Calculated properties

Within r2SCAN, Mg2Cu (#225) is found to have a density of states within about 0.2 eV of the Fermi level of 0.448 states/eV per atom, a mean Fermi velocity of 9.892 10⁵ m/s, a shear modulus (Hill average) of 13.46 GPa, a Young's modulus (Hill average) of 37.00 GPa, an elastic constant C11 of 80.21 GPa and an elastic constant C12 of 33.83 GPa. Within BEEF-vdW, MnFe3Co3Pt (Pmm2) (+0.8% biaxial strain in the (010) plane) is found to have a density of states within about 0.2 eV of the Fermi level of 0.827 states/eV per atom, a spin polarisation near the Fermi level of -43.71 %, a largest spin moment on one atom of 2.990 μB, an energy relative to the unstrained cell of 1.527 meV/atom and a mean in-plane stress, positive in tension of 2.595 GPa. Sc5Cu4Al (#123) was studied in SG4, where its density of states within about 0.2 eV of the Fermi level equals 0.709 states/eV per atom. Within PBEsol, Ta5Mo (#65) (at 4 GPa) is found to have a density of states within about 0.2 eV of the Fermi level of 1.096 states/eV per atom. Ag4Ni4Bi (I4/mmm) (on the lattice of Ag4Cd4Bi) was studied in HSE06, where its density of states within about 0.2 eV of the Fermi level equals 0.339 states/eV per atom, its spin polarisation near the Fermi level equals -5.52 % and its largest spin moment on one atom equals 1.046 μB. RhPdAs (#129) (-0.8% uniaxial strain along [100]) was studied in LDA, where its density of states within about 0.2 eV of the Fermi level equals 0.142 states/eV per atom, its energy relative to the unstrained cell equals 0.432 meV/atom and its uniaxial stress, positive in tension equals -1.161 GPa. YbScRh2Te2 (#115) (-0.5% biaxial strain in the (001) plane) was studied in HSE06, where its density of states within about 0.2 eV of the Fermi level equals 0.370 states/eV per atom. Within WC, PdAu4Ag (#216) is found to have a density of states within about 0.2 eV of the Fermi level of 0.339 states/eV per atom. NbNiSi3 (Cmmm) (-0.8% uniaxial strain along [001]) was studied in PBEsol, where its density of states within about 0.2 eV of the Fermi level equals 0.505 states/eV per atom, its energy relative to the unstrained cell equals 0.537 meV/atom and its uniaxial stress, positive in tension equals -1.520 GPa. Within LDA (VWN), W2CoAl3 (R-3m) (-1.5% biaxial strain in the (0001) plane) is found to have a density of states within about 0.2 eV of the Fermi level of 0.303 states/eV per atom. NiCo6Ge (P-6m2) (+1.5% biaxial strain in the (0001) plane) was studied in PBEsol, where its density of states within about 0.2 eV of the Fermi level equals 1.138 states/eV per atom, its spin polarisation near the Fermi level equals -70.27 %, its largest spin moment on one atom equals 1.495 μB, its energy relative to the unstrained cell equals 6.685 meV/atom and its mean in-plane stress, positive in tension equals 6.353 GPa. Zr4N5 (#87) (+0.8% biaxial strain in the (001) plane) was studied in PBEsol, where its density of states within about 0.2 eV of the Fermi level equals 0.194 states/eV per atom, its energy relative to the unstrained cell equals 1.624 meV/atom and its mean in-plane stress, positive in tension equals 2.658 GPa. Ba2CuO2F2 (I4/mmm) (at 4 GPa) was studied in WC, where its density of states within about 0.2 eV of the Fermi level equals 0.105 states/eV per atom. Sc4BiS3 (#139) (+1% uniaxial strain along [110]) was studied in MS0, where its density of states within about 0.2 eV of the Fermi level equals 0.477 states/eV per atom. CoRhCl6 (R-3) (at 6 GPa) was studied in rMS-RPBEl, where its density of states within about 0.2 eV of the Fermi level equals 0.819 states/eV per atom, its spin polarisation near the Fermi level equals 32.02 % and its largest spin moment on one atom equals 2.305 μB. Within r2SCAN, Ag8Pb (#139) (remark: doubtful) is found to have a density of states within about 0.2 eV of the Fermi level of 0.218 states/eV per atom. Within optB88-vdW, HfWSiGe (#11) (on the lattice of HfTiSiGe) is found to have a density of states within about 0.2 eV of the Fermi level of 0.503 states/eV per atom. Within TM, CoCuAl2 (#139) (-2% uniaxial strain along [110]) is found to have a density of states within about 0.2 eV of the Fermi level of 0.483 states/eV per atom. Nb2Ru5 (R-3m) (on the lattice of Mo2Ru5) was studied in r2SCAN, where its density of states within about 0.2 eV of the Fermi level equals 1.172 states/eV per atom. Within r2SCAN, SrMg2Pt (Cmcm) (remark: doubtful: the k-mesh, or the interpolation on it, may be too coarse) is found to have a density of states within about 0.2 eV of the Fermi level of 0.556 states/eV per atom. CaCo2Sn2 (I4/mmm) was studied in PBEsol, where its density of states within about 0.2 eV of the Fermi level equals 0.599 states/eV per atom. Ba2PtFeZn6 (#225) (at 8 GPa) was studied in LDA, where its density of states within about 0.2 eV of the Fermi level equals 0.493 states/eV per atom. VWGe4 (#12) (-0.8% biaxial strain in the (100) plane) was studied in PBEsol, where its density of states within about 0.2 eV of the Fermi level equals 0.373 states/eV per atom, its energy relative to the unstrained cell equals 2.293 meV/atom and its mean in-plane stress, positive in tension equals -3.077 GPa. Within HSE12s+SOC, HfZr4In (Cmmm) is found to have a density of states within about 0.2 eV of the Fermi level of 0.981 states/eV per atom.